{"formula": "Mg2ZrIr", "sg": "Fm-3m", "xc": "DFT (r2SCAN)", "density [g/cm³]": 7.93, "energy above competing phases [meV/atom]": 365, "cohesive energy [eV/atom]": 4.20, "states at Fermi level [per eV per atom]": 0.50}